| Compound | Space group | Case | Method | Remark | Result |
|---|---|---|---|---|---|
| HfO2(-111) (monoclinic, clean surface) | - | surface Hf atom (bonded to 6 O, and to Cl of the adsorbate; 0.9 Å below the adsorbate-free surface's top heavy atom) beside the adsorbed product of the step SiMe3Cl → SiMe3* + Cl*, 0.76 nm⁻² coverage | HSE06 ΔSCF on r2SCAN+rVV10 geometries | its lab check passed, but had no case like this; its calibration, in a metal, may not carry over; the product may have lower forms; less sure for a transition metal in a compound | hafnium 4f7/2 ionisation energy referred to the adsorbate-free surface's vacuum level after calibration against a single measured line 21.73 eV |
| wurtzite BeO | P63mc | In on Be's site, charge +1, no free-carrier scattering, 1e20 defects/cm³, averaged over directions | r2SCAN + T-matrix and Boltzmann transport | this method missed its lab check on dopants that give free carriers; the defect's scattering is probably a little low | κL (300 K, defect IFC perturbation only) 182 W/m·K |
| amorphous SiO2 with 4.1 OH per nm² | - | N atom (in a molecule with no bond to the surface; bonded to 2 C and Ta; one of 4 alike) of intact adsorbed Ta(NMe2)5, coverage 0.69 per nm² | HSE06 ΔSCF on r2SCAN+rVV10 geometries | not checked against measurements; one small patch, and a learned potential made the glass; the surface is metastable, as it has a lower form; at best metastable, as a reacted form is lower | core-level N 1s binding-energy shift (relative to N bonded to 2 C and Ta in gaseous Ta(NMe2)5, 1.45, 1.45 and 2.04 Å from its heavy neighbours) -0.09 eV |
| transition state in the aqueous cleavage of the Ge-Si bond of GeH2(SiH3)-SiH3 (a cluster model of SiGe) by water (helped by H3PO4) | - | 3 further explicit waters, etchant at 1 mol/L, direct path with no adduct; at this point: Ge-O forms, Ge-Si breaks and H transfer | ωB97M-V/SMD//B3LYP-D4 | - | Wiberg bond index of the Ge–Si bond to the leaving group 0.21; IAO net charge q(Ge) of the central atom 0.52 e; leaving-silicon IAO charge 0.05 e; Wiberg bond index of the forming Ge–O bond 0.45 |